CuAgS2C2O6F6 (space group R3) by optPBE-vdW => heat of formation -1.27 eV/atom
Ti2Nb2C3 (space group I4/mmm) by HSE06 (remark: doubtful: it includes the strain energy of another functional's geometry) => heat of formation -0.78 eV/atom
VGeP (space group P4/nmm) by r²SCAN => heat of formation -0.32 eV/atom
TaAu5 (space group C2/m) by HSE06 => heat of formation 0.03 eV/atom
HfCu4ZnAl2 (space group P4/mmm) by HSE06 => heat of formation -0.21 eV/atom
InGa5Sb6 (space group P3m1) by MACE-MPA-0+D3(BJ) (machine-learned potential) => heat of formation -0.10 eV/atom
WHf3Te8 (space group P-6m2) by rVV10 => heat of formation -0.43 eV/atom
TaNb2W2Ru (space group Cmmm) by PET-OMAD-S (machine-learned potential) => heat of formation -0.04 eV/atom
CsAlC2S2O4 (space group P-1) by PBEsol => heat of formation -1.38 eV/atom
MgCd4SeS4 (space group I-4) by r2SCAN+D4 (remark: doubtful: it includes the strain energy of another functional's geometry) => heat of formation -0.98 eV/atom
MgAu2SiTe4 (space group I-42m) by r²SCAN => heat of formation -0.26 eV/atom
Ti2TaAl5 (space group Pmmm) by PET-OMAD-S (machine-learned potential) => heat of formation -0.37 eV/atom
Ta2SiGe3 (space group P3m1) by PBEsol => heat of formation 0.75 eV/atom
In2Te5(I) (space group Cc) by r2SCAN+D3(BJ) => heat of formation -0.31 eV/atom; vs expt.: In2Te5 (phase not stated): formation enthalpy -175.3 kJ/mol (298.15 K)
SrH2SnO2BrCl (space group Cm) by r²SCAN => heat of formation -1.74 eV/atom
Cd4Bi2O (space group I4/mmm) by PBEsol => heat of formation -0.13 eV/atom
Ta4WV (space group P4/mmm) by PET-MAD-S 1.6 (machine-learned potential) => heat of formation -0.04 eV/atom
Na2CrOCl5 (space group Cm) by SCAN (remark: doubtful: it includes the strain energy of another functional's geometry) => heat of formation -1.53 eV/atom
LaY3Se8 (space group Cm) by WC (remark: doubtful: it includes the strain energy of another functional's geometry) => heat of formation -1.66 eV/atom
In5AlP6 (space group P3m1) by r²SCAN (remark: doubtful: two programs disagree under PBEsol) => heat of formation -0.41 eV/atom
LaPdGa2Si (space group Imm2) by PET-OMat-S (machine-learned potential) => heat of formation -0.73 eV/atom
TeSe3O (space group P1) by r²SCAN => heat of formation -0.22 eV/atom
AgGaSTe (space group Cc) by r²SCAN => heat of formation -0.47 eV/atom
ZrNbWAl9 (space group Fmm2) by PBEsol => heat of formation -0.35 eV/atom